[r2SCAN+SOC] GePb₃C₃Sn [R3m, No. 160]: electronic DOS in a window of about ±0.2 eV centered on the Fermi energy = 0.329 states/eV per atom
[WC] Cs₂NaCdF₆ [Fm3̄m, No. 225]: electronic DOS in a window of about ±0.2 eV centered on the Fermi energy = 0.857 states/eV per atom
[DFT-LDA] A15 Nb3Sn [Pm-3n], -0.8% uniaxial strain along [001]: electronic DOS in a window of about ±0.2 eV centered on the Fermi energy = 1.423 states/eV per atom
[DFT-LDA] Ti₃TaN [Pm3̄m, No. 221], on the lattice of Hf3TaN: electronic DOS in a window of about ±0.2 eV centered on the Fermi energy = 0.680 states/eV per atom
[DFT (PBEsol)] Cu₂Al₃ [P3̄m1, No. 164]: electronic DOS in a window of about ±0.2 eV centered on the Fermi energy = 0.248 states/eV per atom
[BEEF-vdW] Pd₆Ag₂B [Fm3̄m, No. 225] (remark: doubtful): electronic DOS in a window of about ±0.2 eV centered on the Fermi energy = 0.328 states/eV per atom
[DFT (r2SCAN)] ScVB₄ [Immm, No. 71], on the lattice of ScTaB4: electronic DOS in a window of about ±0.2 eV centered on the Fermi energy = 0.215 states/eV per atom, direction-averaged Drude plasma frequency = 3.064 eV, ρ × λ (directional average) = 23.64 10⁻¹⁶ Ω m²
[HISS] CoInSi [P2₁/m, No. 11], +3% biaxial strain in the (010) plane: electronic DOS in a window of about ±0.2 eV centered on the Fermi energy = 0.382 states/eV per atom, energy difference ΔE with respect to the unstrained lattice = 17.49 meV/atom, average in-plane stress (σxx + σyy)/2 (tensile > 0) = 5.914 GPa